First-principles data

A two-dimensional crystal of ordered W$_{0.5}$Mo$_{0.5}$Se$_{1.5}$Te$_{0.5}$ (Pmn2$_{1}$, no. 31) (1 layer) was studied in HSEsol, where its computed smallest direct gap equals 1.841 eV.
Within PBE0@PBE, GeSi$_{2}$N$_{4}$ (P2$_{1}$/m, no. 11) is found to have a computed smallest direct gap of 6.126 eV.
ordered Ge$_{0.25}$Si$_{0.75}$ (P3m1, no. 156) was studied in HSE06@PBE, where its computed smallest direct gap equals 1.289 eV.
In experiments on bulk ZnTe (cubic, F-43m), the band gap is 2.2 eV (298 K). the sphalerite ZnTe(110) surface (13.1 Å film) was studied in PBE+D3, where its computed smallest direct gap equals 1.647 eV.